DFT results

the transition state of the gas-phase reaction MoO2Br2 + Si(NH2)4 → MoO2(NH2)Br + SiBr(NH2)3, singlet path; second reactant: a molecular model of an amino group; surface modeled: silicon nitride / ωB97X-V (remark: another of the model's groups binds in the highest saddle, which may lie too low) / Mo-Br distance (breaking bond): 3.00 Å / Mo-Br Mayer bond order (breaking bond): 0.35 / Si-N distance (breaking bond): 1.96 Å / Si-N Mayer bond order (breaking bond): 0.77 / Mo-N distance (forming bond): 2.15 Å / Mo-N Mayer bond order (forming bond): 0.62
the transition state of the gas-phase ligand exchange MoBr4 + BCl3 → MoBr3Cl + BBrCl2, triplet path, step 2 of 2 / ωB97X-D3(BJ) / Mo-Br distance (bond that the reaction breaks): 2.73 Å / Mo-Br Mayer bond order (bond that the reaction breaks): 0.46 / B-Cl distance (bond that the reaction breaks): 2.40 Å / B-Cl Mayer bond order (bond that the reaction breaks): 0.34 / Mo-Cl distance (bond that the reaction forms): 2.30 Å / Mo-Cl Mayer bond order (bond that the reaction forms): 0.91